rev-vdW-DF2//r2SCAN+rVV10 run on a-Al2O3 with a surface OH coverage of 7.2 per nm², reaction O-H* + SiMe2(nOct)(NMe2) → O-SiMe2(nOct)* + HNMe2 (SiMe2(nOct)(NMe2) = (dimethylamino)dimethyl(octyl)silane), 2.22 nm² cell (remark: r2SCAN+rVV10 missed its lab check on barriers; a lower path may exist; one patch of a glass that a learned potential made; the slab has a lower form) finished: ΔE_TS (vs. separated reactants) = -0.44 eV
scalar-relativistic LDA run on single gas-phase pair of neutral Ni and Ag atoms, lowest electronic state found, head-on collision, by centre-of-mass energy (remark: not checked against measurements) finished: closest-approach distance at 1000 eV = 0.609 Å, closest-approach distance at 3000 eV = 0.4382 Å
r2SCAN + transition-state theory with r2SCAN vibrations run on Ta2Si [I4/mcm], stoichiometric crystal (remark: this method missed its lab check on diffusion in compounds; a lower path may exist) finished: local Arrhenius slope −k_B ∂ln D/∂(1/T) at 300 °C for net-transport, non-tracer D of Ta within the basal plane = 5.81 eV, log10[D_Ta (cm² s⁻¹)] for net mass transport, not tracer diffusion, at 100 °C, ⊥ c = -79.6, log10[D_Ta (cm² s⁻¹)] for net mass transport, not tracer diffusion, at 300 °C, ⊥ c = -52.2, log10[D_Ta (cm² s⁻¹)] for net mass transport, not tracer diffusion, at 400 °C, ⊥ c = -44.6, pre-exponential factor of the net-transport (non-tracer) diffusion coefficient of Ta in the basal plane = 0.07 cm²/s, ΔV* for Ta diffusion ⊥ c (net transport, not tracer) = 1.09 atomic volumes
rev-vdW-DF2 run on CCC on Rh(111) (remark: this method missed its lab check) finished: formation energy relative to CH4(g) and H2(g) = 5.15 eV